DFT results

1. Sr2Fe2P3O12F2 [P-1, triclinic]: r²SCAN+U shifted to the HSE06 gap refractive index at 589 nm in a direction 41° from the a axis 1.13, 589 nm refractive index along an indicatrix axis inclined at 37° to b 1.36, n(589 nm) at 14° from c 1.77
2. Y2CuS2O14Te2 [P-1, triclinic]: r²SCAN shifted to the HSE06 gap n(589 nm) at 34° from c 1.74, 589 nm refractive index along an indicatrix axis inclined at 56° to b 1.81, refractive index at 589 nm in a direction 8° from the a axis 1.83
3. Ho2S3 [P21/m]: r²SCAN shifted to the HSE06 gap refractive index n_c at 589 nm 2.56, index of refraction along b at a wavelength of 589 nm 2.59, refractive index n at 589 nm for polarisation normal to (100) 2.61
4. Sc2LiBr6 [C2/c, monoclinic]: r²SCAN+rVV10 shifted to the HSE06 gap refractive index at 589 nm in a direction 31° from the a axis 1.67, n(589 nm) at 42° from c 1.93, index of refraction along b at a wavelength of 589 nm 4.03
5. BaCuTe2O6 [C2/c, monoclinic]: r²SCAN shifted to the HSE06 gap refractive index at 589 nm in a direction 35° from the a axis 1.80, n(589 nm) at 35° from c 1.94, index of refraction along b at a wavelength of 589 nm 1.95
6. Ti7Br16 [P21/c, monoclinic]: r²SCAN+U+rVV10 shifted to the HSE06 gap index of refraction along b at a wavelength of 589 nm 1.75, n(589 nm) at 11° from c 1.77, refractive index at 589 nm in a direction 36° from the a axis 2.11
7. ScRbO2 [R-3m, rhombohedral]: r²SCAN shifted to the HSE06 gap ordinary-ray index of refraction at a wavelength of 589 nm 1.95, refractive index n_c at 589 nm 1.86
8. GaBi2CaO6 [R3, rhombohedral]: r²SCAN shifted to the HSE06 gap ordinary-ray index of refraction at a wavelength of 589 nm 2.56, refractive index n_c at 589 nm 2.23